Formula; Case; Method; Remark; ΔΔE_TS (covered − clean, each vs. gas phase) [eV]
the reaction Al(CH3)2Cl* → Al(CH3)Cl* + CH3* on Al-terminated θ-CuAl2(001) precovered with 8.2 Cl per nm²; 1.46 nm² cell; r2SCAN+rVV10//rev-vdW-DF2; "the same calculation in rev-vdW-DF2 missed its lab check on clean surfaces' barriers; the surface itself rearranges; the layer rearranges into a higher form than its reference, and a lower one may exist; only an estimate, as no saddle converged; it binds differently on the clean surface"; 2.49
reaction Ru(CH2CHCH2)2(cod)* → Ru(CH2CHCH2)(CH2CCH2)(cod)* + H* on Ru(0001) precovered with 7.5 O per nm²; 1.59 nm² cell, cod: 1,5-cyclooctadiene; rev-vdW-DF2; "this method missed its lab check on clean surfaces' barriers; it binds differently on the clean surface"; 0.59
reaction CH3OH* → CH3* + OH* on Rh(111) precovered with 1.9 (MeCp) per nm²; 1.57 nm² cell; RPBE//rev-vdW-DF2; "it binds differently on the clean surface; the clean surface's cell may differ in width"; 0.47
CH2CHCH2* → CH2CHCH* + H* over Ni-terminated δ-Ni2Si(100) (axes b < a < c) in the presence of 11.5 Si per nm²; 1.05 nm² cell; optB88-vdW//rev-vdW-DF2; "the same calculation in rev-vdW-DF2 missed its lab check on clean surfaces' barriers; the barrier may be too high, as the path starts above the reactants' lowest state; the surface itself rearranges"; -0.14
the reaction Mo((CH3)3CN)2Cl2* + Al* → Mo((CH3)3CN)2Cl* + AlCl* on Mo(110) precovered with 14.3 Al per nm²; 1.75 nm² cell; RPBE//rev-vdW-DF2; "the clean surface was searched harder than the layer; the clean surface's cell may differ in width; the clean surface's value is doubtful"; 2.01
decomposition Al(CH3CH(CH2)CH3)3(a) → Al(CH3CH(CH2)CH3)2(a) + CH3CH(CH2)CH3(a) on pre-covered Al-terminated RuAl(100), 13.6 O nm⁻²; 1.61 nm² cell; r2SCAN+rVV10//rev-vdW-DF2; "the same calculation in rev-vdW-DF2 missed its lab check on clean surfaces' barriers; the layer has a lower arrangement that the search missed; the saddle has no imaginary mode on a rigid slab; the surface itself rearranges; the layer rearranges into a lower form than its reference; the search may have missed a lower arrangement of the layer; may include a further rebuilding of the surface; the clean surface was searched harder than the layer; it binds differently on the clean surface"; -2.00
reaction Si3H8* → SiH3SiHSiH3* + H* on Si-terminated IrSi(011) (axes b < a < c) precovered with 4.4 PF3 per nm²; 1.57 nm² cell; rev-vdW-DF2; "this method missed its lab check on clean surfaces' barriers; it binds differently on the clean surface; the clean surface's value is doubtful"; 1.41
reaction Ir(Me-amd)(CO)2* + O* → Ir(CH3NC(CH3)NCH2)(CO)2* + OH* on Ir(111) precovered with 7.4 O per nm²; 1.61 nm² cell, Me-amd: N,N'-dimethylacetamidinate; r2SCAN+rVV10//rev-vdW-DF2; "the same calculation in rev-vdW-DF2 missed its lab check on clean surfaces' barriers; the clean surface's cell may differ in width"; 1.53
reaction Co(CO)4* → Co(CO)3* + CO* on Co/Si-terminated CoSi(100) precovered with 3.4 CO per nm²; 1.17 nm² cell; rev-vdW-DF2; "this method missed its lab check on clean surfaces' barriers; only an estimate, as no saddle converged; the clean surface's value is doubtful"; 0.18
reaction Sc(MeCp)3* → Sc(cyclo[C(CH2)CHCHCHCH])(MeCp)2* + H* on Al/Sc-terminated Al3Sc(111) precovered with 6.9 CH3 per nm²; 2.03 nm² cell; rev-vdW-DF2; "this method missed its lab check on clean surfaces' barriers; the surface itself rearranges; the layer rearranges into a higher form than its reference, and a lower one may exist; it binds differently on the clean surface"; 1.22
the reaction CO2* → CO* + O* on Ni/Si-terminated NiSi(111) precovered with 8.6 CO per nm²; 1.16 nm² cell; RPBE//rev-vdW-DF2; -; 0.74
reaction Ti(N(CH3)2)4* → Ti(CH3NCH2)(N(CH3)2)3* + H* on Si-terminated C54-TiSi2(111) precovered with 5.5 I per nm²; 1.82 nm² cell; r2SCAN+rVV10//rev-vdW-DF2; "the same calculation in rev-vdW-DF2 missed its lab check on clean surfaces' barriers; the barrier may be too high, as the path starts above the reactants' lowest state; it binds differently on the clean surface"; 0.58
reaction CH3* → CH2* + H* on Si-terminated MnP-type RhSi(011) (axes b < a < c) precovered with 8.8 CH3 per nm²; 1.58 nm² cell; rev-vdW-DF2; "this method missed its lab check on clean surfaces' barriers; the layer has a lower arrangement that the search missed; counts from the reactant's rearranged layer; the search may have missed a lower arrangement of the layer"; 0.72
dissociation of adsorbed SiH4 into adsorbed SiH3 and adsorbed H on the Si-terminated (011) surface of PtSi (b < a < c setting) precovered with 10.1 F per nm²; 1.58 nm² cell; rev-vdW-DF2; "this method missed its lab check on clean surfaces' barriers; the layer has a lower arrangement that the search missed; the surface itself rearranges; counts from the reactant's rearranged layer; the top may be too high, as its layer is in a higher form than the reactant's; may include a further rebuilding of the surface; the barrier may be too low, as DFT didn't follow the whole path; it binds differently on the clean surface"; 0.53
reaction Si2H6* → SiH3SiH2* + H* on Si-terminated tetragonal MoSi2(112) precovered with 3.6 (Cp) per nm²; 1.65 nm² cell; RPBE//rev-vdW-DF2; "the layer rearranges into a higher form than its reference, and a lower one may exist; the search may have missed a lower arrangement of the layer; the clean surface's cell may differ in width; it binds differently on the clean surface"; 1.15
SiI2* → SiI* + I* on Si-terminated NbSi2(10-12) with 15.6 Si/nm² preadsorbed; 1.53 nm² cell; RPBE//rev-vdW-DF2; "the layer has a lower arrangement that the search missed; the surface itself rearranges; the layer is metastable; the clean surface's value is doubtful"; 0.06
the reaction SiCl4* → SiCl3* + Cl* on Ru/Si-terminated CsCl-type RuSi(110) precovered with 12.3 F per nm²; 0.97 nm² cell; r2SCAN+rVV10//rev-vdW-DF2; "the same calculation in rev-vdW-DF2 missed its lab check on clean surfaces' barriers; the layer has a lower arrangement that the search missed; the surface itself rearranges; counts from the reactant's rearranged layer; the top may be too high, as its layer is in a higher form than the reactant's; may include a further rebuilding of the surface; only an estimate, as no saddle converged; DFT didn't follow the whole path; the clean surface's value is doubtful; it binds differently on the clean surface"; 2.41
reaction dmap* → CH3N(CH3)CH2C(CH3)O* + H* on Al/Ni-terminated NiAl(110) precovered with 2.4 dmap per nm²; 1.64 nm² cell, dmap: 1-dimethylamino-2-propoxide; r2SCAN+rVV10//rev-vdW-DF2; "the same calculation in rev-vdW-DF2 missed its lab check on clean surfaces' barriers; the layer has a lower arrangement that the search missed; the layer rearranges into a higher form than its reference, and a lower one may exist; it binds differently on the clean surface; the clean surface's cell may differ in width"; 1.19
reaction SiH3N(CH3)2* → N(CH3)2* + SiH3* on Si-terminated tetragonal WSi2(112) precovered with 4.0 N(CH3)2 per nm²; 1.24 nm² cell; RPBE//rev-vdW-DF2; "only an estimate, as no saddle converged; it binds differently on the clean surface"; 3.11
Co(CO)3(NO)* → Co(CO)2(NO)* + CO* step on Si-terminated CoSi2(111) already holding 3.6 CO* per nm²; 1.12 nm² cell; rev-vdW-DF2; "this method missed its lab check on clean surfaces' barriers; it binds differently on the clean surface; the clean surface's value is doubtful"; -0.27
dissociation of adsorbed SiHCl3 into adsorbed SiCl3 and H on the O-covered, Si-terminated Mo3Si(110) surface (16.3 O nm⁻²); 1.35 nm² cell; r2SCAN+rVV10//rev-vdW-DF2; "the same calculation in rev-vdW-DF2 missed its lab check on clean surfaces' barriers; the surface itself rearranges; counts from the reactant's rearranged layer; the top may be too high, as its layer is in a higher form than the reactant's; the search may have missed a lower arrangement of the layer; may include a further rebuilding of the surface; only an estimate, as no saddle converged; it binds differently on the clean surface; the clean surface's value is doubtful"; 1.23